Computed values

PBE0-D3(BJ)/SMD//B3LYP-D4 with no outer waters gives the aqueous conversion of [WO(C6H4O2)(C6H5O2)(OH)] (distorted octahedral, singlet, ligand bound by 3 phenolic O and 1 phenolic OH, protonated at coordinated phenolic O) to [WO(C6H4O2)(C6H5O2)(OH)(H2O)] (octahedral, singlet, ligand bound by 3 phenolic O, protonated at phenolic O) (balanced by liquid water; ligand, in any protonation state: catecholate) (remark: not checked against measurements) a standard Gibbs free energy change at 25 °C of 11.3 kJ mol⁻¹.